amorphous InGaZnO4, Zn atom (bonded to 4 O; 3.33 Å from the defect) at an O vacancy (charge 0; the missing O was bonded to 2 In, 1 Ga and 1 Zn; nearest metals Ga at 1.4 Å, In at 2.0 Å, Zn at 2.5 Å, In at 2.7 Å and Zn at 3.2 Å) / r2SCAN meta-GGA (remark: not checked against measurements; a learned potential made the glass; with the core hole its sign may differ) / Zn 1s binding energy shift without final-state effects, relative to the Zn average in the defect-free film: -0.12 eV / initial-state Zn 1s core-level shift (CLS) from the same atom's binding energy in the pristine structure: 0.00 eV